Task: estimate the LAK result for a sheet of lead(II) oxide (PbO).
Answer: ionization potential 4.70 eV

Q: What does DFT (LDA) give for a sheet of ordered Sn0.5Ge0.5Se1.25S0.75 (+1.2% biaxial strain in its plane) (remark: doubtful)?
A: The ionization potential is 6.32 eV.

Task: estimate the DFT-HSE06 result for a sheet of chromium(III) chloride (CrCl3).
Answer: ionization potential 8.23 eV

Q: What does DFT-PBE give for a sheet of MnCl2?
A: The ionization potential is 6.37 eV.

Task: estimate the DFT (LDA) result for a sheet of potassium iodide (KI) (on the lattice of TlI).
Answer: ionization potential 5.79 eV

Q: What does DFT-PBEsol give for a sheet of ordered W0.5Mo0.5O3 (-2% uniaxial strain in its plane, at right angles to a shortest lattice vector) (remark: doubtful)?
A: The ionization potential is 8.45 eV.

Q: What does DFT-PBE give for a sheet of Ge5SiP6?
A: The ionization potential is 5.63 eV.

Task: estimate the rSCAN result for a sheet of SnGeSeTe (-0.8% uniaxial strain along a shortest lattice vector) (remark: doubtful).
Answer: ionization potential 4.03 eV